crystal	case	functional	remark	result
Si(111) with one H on each top Si atom	etch step (*Si)SiH(OH)2 → *SiH + Si(OH)2(g) (Si(OH)2 leaving), 1.15 nm² supercell	RPBE//r2SCAN+rVV10	r2SCAN+rVV10 missed its lab check on barriers	activation energy 2.02 eV; reverse reaction barrier with the products still adsorbed 0.87 eV
amorphous SiO2 with 4.1 OH per nm²	reaction O-H* + MoO2Br2 → O-MoOBr2(OH)*, 1.45 nm² cell	optB88-vdW//r2SCAN+rVV10	r2SCAN+rVV10 missed its lab check on barriers; one patch of a glass that a learned potential made; the slab has a lower form	activation barrier from the adsorbed state 0.77 eV; transition-state energy referenced to the reactants at infinite separation -0.29 eV